Computed values

When interstitial H in amorphous InGaZnO4 of low density (5.53 g/cm³) (mean over sites) is calculated with HSE06 (relaxed in HSE06) (remark: a learned potential made the glass; probably too shallow; leaves out levels buried in the valence band, so may be too shallow), the Kohn-Sham eigenvalue of the occupied H state minus E_CBM (q = -1) is -2.11 eV.